First-principles data

In6PAs2Sb3 (Cm)
functional: N12
volume: 31 Å³ per atom